Simulation summary

AuPd3Fe2 in P4/mmm by WC → calculated band gap 0.0 eV
Ti2ZrSiO8 in Cmmm by hybrid DFT (HSE06) → calculated band gap 3.5 eV
Ga2SSe2 in Imm2, (001) biaxial strain, ε = -1% by PBEsol+D3 → calculated band gap 1.2 eV
VPdNi in P-6m2 by DFT-PBEsol → calculated band gap 0.0 eV
ZnCaGe in P4/nmm by hybrid DFT (HSE06) → calculated band gap 0.0 eV
AuNi4Hf in F-43m by DFT-PBEsol → calculated band gap 0.0 eV
InS in Pnnm, (001) biaxial strain, ε = +1.6% by PBE0-1/3 (remark: doubtful: the result may owe much to the strain of another method's geometry) → calculated band gap 3.4 eV [experiment: unstrained InS (β, orthorhombic, Pnnm): band gap = 2.07 eV (indirect)]
Al2CuMo3 in Pm, in the Ti3CuAl2 lattice by HSE12+SOC → calculated band gap 0.0 eV
Ru2NbTa in Imma by hybrid DFT (HSE06) → calculated band gap 0.0 eV
Au2Ge2BiSb in Pm, under uniaxial strain of +0.5% in the [001] direction by hybrid DFT (HSE06) (remark: doubtful: it relaxed to a cell whose proportions differ from the given one's by over 8%) → calculated band gap 0.0 eV
Mg2Cd3SSe4 in R3m, +1.5% biaxial strain in the (0001) plane by vdW-DF2 → calculated band gap 0.6 eV
SrSc2TiO6 in P-3m1 by PBEsol+DMFT → calculated band gap 2.9 eV
Pd2La2SiAs in P-6m2, 2 GPa by hybrid DFT (HSE06) → calculated band gap 0.0 eV
AlP in P42/mnm, -1.5% biaxial strain in the (100) plane by RS-DDH → calculated band gap 2.6 eV [experiment: unstrained AlP (F-43m): band gap = 2.42 eV (298 K)]
MoRbTeO6 in P312, under uniaxial strain of +0.5% in the [0001] direction by DFT (LDA) → calculated band gap 0.0 eV
Hf3TiN4 in Pmmm by PBEsol+SOC → calculated band gap 0.0 eV
Na2SiTeO6 in R3 by r2SCAN+rVV10 → calculated band gap 4.1 eV
VAgGe in P4/nmm, in the MgVGe lattice by optPBE-vdW → calculated band gap 0.0 eV
IrRuLaB2 in I-4m2, in the LaRuCoB2 lattice by hybrid DFT (HSE06) → calculated band gap 0.0 eV
scheelite-type VYO4 by optB86b-vdW → calculated band gap 2.7 eV [experiment: VYO4 (I41/amd): band gap = 3.7 eV (phosphor host, Eu activated)]
MgLa2FeSe6 in R-3 by hybrid DFT (HSE06) → calculated band gap 0.0 eV
K4Ca4Bi3As in I4mm by DFT-PBEsol → calculated band gap 1.0 eV
YTiGe in P4/nmm by vdW-DF-cx → calculated band gap 0.0 eV
SnCd3S4 in P4/mmm by hybrid DFT (HSE06) → calculated band gap 0.0 eV